Calculated properties

compound  space group  system  method  result  experimental value
SrNiRuGe2  F222, #22  -  vdW-DF3-opt2  atomic volume 18 Å³/atom  -
ZnSnAs2  R3m  -  DFT (PBEsol)  frequency of the lowest Γ-point optical mode (negative values denote imaginary frequencies) 44.51 cm⁻¹; directionally averaged lattice thermal conductivity κ_L at room temperature 13.19 W m⁻¹ K⁻¹; κ_L (⊥ c, 300 K) 15.38 W m⁻¹ K⁻¹; c-axis κ_lat at room temperature 8.808 W m⁻¹ K⁻¹; κ_l,avg (300 K, no isotope scattering) 13.53 W m⁻¹ K⁻¹  ZnSnAs2 (chalcopyrite, I-42d): thermal conductivity 15 W/(m K) (300 K)
NiV  Pm-3m, #221  lattice parameters set to MoV values  HSE06 hybrid DFT  calculated E_gap 0.0 eV  -
La4Ag2O  I4/mmm, #139  -  HSE06 hybrid DFT  elastic constant C33 86.41 GPa; elastic constant C44 14.10 GPa; VRH Poisson's ratio 0.352; isotropic aggregate V_P 3.561 km s⁻¹; transverse acoustic velocity v_T in polycrystalline form 1.702 km s⁻¹; elastic Debye temperature θ_D 188.4 K  -